formula, space group, system, functional, off-center displacement of Ga (charge state 0) [Å]
B-Nb2O5, C2/c, Ga on Nb's site, DFT-HSE06, 0.18